First-principles data

[r²SCAN+U] BaFeSi4O10 (P21212): ΔEf = -3.0 eV per atom
[r²SCAN+U] Mg3Fe2O7 (Cmc21): ΔEf = -2.1 eV per atom
[DFT (r2SCAN)] SrCaAl2Si2N6 (P1): ΔEf = -1.5 eV per atom
[DFT (r2SCAN)] ZnTe6O13 (R-3): ΔEf = -1.1 eV per atom